| Crystal | Symmetry | Case | Method | Remark | Result |
|---|---|---|---|---|---|
| Σ7 (321)[-111] symmetric tilt grain boundary in bcc W | - | mode I loading normal to the GB, 0 K, lateral lattice clamped, bicrystal with 60 sites, narrowest span 5.5 Å, interboundary distance 13 Å, 520 eV cutoff | RPBE | not checked against measurements; usually a few % past an instability | σ_ideal (peak normal tensile stress) 28.9 GPa |
| GaAs | F-43m, No. 216 | ordered substitutional alloy with Be occupying 1/8 of the Ga sites, neutral Ga7BeAs8 supercell, space group F-43m, uniaxial tension along [111], all other stress components relaxed | r²SCAN | not checked against measurements; earlier instabilities weren't tested | ideal tensile strength σ_ideal at the first Cauchy stress maximum 12.6 GPa; nominal tensile strain at the stress maximum 13.7 %; relative change in theoretical tensile strength σ_th vs. the pure host -4.1 % |